Calculated properties

Calculations on the reaction [C6H6N]* + InMe3 → Me* + [C6H6N]InMe2 (InMe3 = trimethylindium) at a full inhibitor layer of aniline (bound by aniline + OH* → C6H6N* + H2O; 4.5 per nm²) on a-Al2O3 with a surface OH coverage of 7.2 per nm² (slab cell with a surface area of 1.11 nm²) with r2SCAN+rVV10 (remark: one patch of a glass that a learned potential made; the slab has a lower form) yield a reacting In···N separation at the transition state of 2.57 Å, a reacting C···Al separation at the transition state of 2.25 Å and a reacting In···C separation at the transition state of 2.50 Å.